MgCd2S2Se (11-20) [P3m1] (6.3 Å film) was studied in PBEsol+D3, where its ionization potential equals 5.9 eV. Within PBE0@PBE, GeSiO4 (100) [Cmmm] (6.1 Å film) is found to have an ionization potential of 10.0 eV. CdHgSeTe (11-20) [P3m1] (6.8 Å film) was studied in DFT (r2SCAN), where its ionization potential equals 5.7 eV. Experiment gives GaS (P63/mmc) an ionisation energy of 6.5 eV. Within optB88-vdW, a two-dimensional (2D) nanosheet of beta-GaS [P6_3/mmc] (2 layers) is found to have an ionization potential of 6.1 eV. Within WC, SnSiGe2 (11-20) [R3m] (8.2 Å film, hydrogen-capped) is found to have an ionization potential of 4.5 eV. Within rVV10, a two-dimensional (2D) nanosheet of BN [P-6m2] (4 layers) (remark: doubtful) is found to have an ionization potential of 5.9 eV. The (100) facet of SnSi2 (tin silicide) [I4_1/amd] (6.1 Å film, hydrogen-capped) was studied in RPBE, where its ionization potential equals 4.4 eV. Within DFT-PBEsol, the (11-20) surface of AlGaN2 [P3m1] (4.7 Å film) is found to have an ionization potential of 5.5 eV. Within MS2, Li2MnO2F (010) [Cc] (8.7 Å film) is found to have an ionization potential of 4.0 eV. In experiments on AlN (P63mc), the ionisation energy is 9.5 eV (air-exposed epitaxial film, unchanged after sputter and anneal, synchrotron ARUPS). Within DFT-PBE, the (001) facet of AlN (aluminum nitride) [Fm-3m] (8.1 Å film) is found to have an ionization potential of 4.8 eV. The (11-20) facet of YAlO3 (yttrium aluminum oxide) [R-3c] (5.3 Å film) was studied in DFT (r2SCAN), where its ionization potential equals 6.6 eV. Within DFT-PBEsol, a Br(S) center (next to 1 Pt and 2 Sn) in a sheet of SnPt2S6 (tin platinum sulfide) (1 in 18) is found to have an ionization potential of 5.0 eV. orthorhombic V2O5 (010) [Pmmn] (5.8 Å film) was studied in DFT-PBEsol, where its ionization potential equals 6.7 eV. In experiments on SiO2 (amorphous), the ionisation energy is 9.4 eV. Within HSE06@PBE, alpha-quartz SiO2 (0001) [P3_221] (9.1 Å film) is found to have an ionization potential of 9.8 eV. Within hybrid DFT (HSE06), the (11-20) surface of InAlSbBi [R3m] (6.9 Å film) is found to have an ionization potential of 4.8 eV. In experiments on PbTe (Fm-3m), the ionisation energy is 5 eV (sum of gap and electron affinity). Within DFT (LDA), the (001) surface of rock-salt PbTe [Fm-3m] (9.7 Å film) is found to have an ionization potential of 4.8 eV. The (11-20) surface of KSbO3 [R-3] (8.2 Å film) was studied in DFT-PBE, where its ionization potential equals 6.2 eV. Within HSE06@PBE, chalcopyrite InGaP2 (110) [I-42d] (4.0 Å film) is found to have an ionization potential of 5.9 eV. A sheet of Ge2CO2 [I-4m2] (5 layers) was studied in r²SCAN+D3(BJ), where its ionization potential equals 7.9 eV. Within PBE0@PBE, the (100) surface of Si2CN4 [Aea2] (5.5 Å film) is found to have an ionization potential of 7.7 eV. A sheet of Ge2Sb2Se5 [P-3m1] (1 layer) was studied in DFT (LDA), where its ionization potential equals 5.5 eV. The (11-20) facet of ScAlN2 (scandium aluminum nitride) [P3m1] (6.7 Å film) was studied in vdW-DF-C09, where its ionization potential equals 4.3 eV. Within r²SCANh, a two-dimensional (2D) nanosheet of B2PN is found to have an ionization potential of 5.3 eV. Within DFT-PBE, the (11-20) facet of SnSi3 (tin silicide) [R3m] (8.1 Å film, hydrogen-capped) is found to have an ionization potential of 4.7 eV.